First-principles data

With SCAN, we obtain for a neutral Ga interstitial in InGa4N5 in I-4 (30-atom cell) a net spin moment of the cell of 1 μB and a largest spin moment on one atom of 0.143 μB.
With HSE06, we obtain for a neutral vacant antimony site (site 4 of 5) in monoclinic Al6Sb5As in Pm, monoclinic (24-atom supercell) (remark: doubtful) a net spin moment of the cell of 0.000 μB and a largest spin moment on one atom of 0.000 μB.
With r2SCAN, we obtain for a neutral vacant zinc site in rhombohedral ordered Mg0.5Zn0.5O in R3m, rhombohedral (28-atom supercell) a net spin moment of the cell of 2 μB and a largest spin moment on one atom of 0.300 μB.
Calculations on neutral antisite gallium on the antimony sublattice in CuAu-ordered GaAs0.5Sb0.5 in P-4m2, tetragonal (32-atom supercell at +2.4% (001) epitaxial strain) with r2SCAN0 (remark: doubtful) yield a net spin moment of the cell of 0.247 μB and a largest spin moment on one atom of 0.033 μB.
Calculations on a neutral vacant aluminum site in AlN (36-atom supercell) with LDA yield a net spin moment of the cell of 3 μB and a largest spin moment on one atom of 0.525 μB.
With RPBE, we obtain for manganese at the iron position in pyrite FeS2 in Pa-3, cubic (substitution level 1/8) a net spin moment of the cell of 1 μB and a largest spin moment on one atom of 1.239 μB.
Calculations on O substituting for N (next to 4 Al) in GaAlN2 in P3m1 (25% O) with SCAN (remark: doubtful: the moment doesn't fit the electron count, so bands are partly filled on this k-mesh) yield a net spin moment of the cell of 0.782 μB and a largest spin moment on one atom of 0.116 μB.
With PBE, we obtain for a neutral vacant fluorine site (10-fold site) in rhombohedral ordered Ca0.5Sr0.5F2 in R-3m, rhombohedral (24-atom supercell) a net spin moment of the cell of 1 μB and a largest spin moment on one atom of 0.032 μB.